Simulation summary

Calculations on trigonal Ba4Li2CsAs3 (P-3m1, No. 164) with r²SCAN+rVV10 (remark: the magnetic order is undecided) yield a net magnetic moment μ of 0.12 Bohr magnetons per atom. Calculations on triclinic Sn6GaCd6Ag14GdTe14Se14 (P1, No. 1) with r²SCAN+rVV10 (remark: the magnetic order is undecided) yield a net magnetic moment μ of 0.12 Bohr magnetons per atom.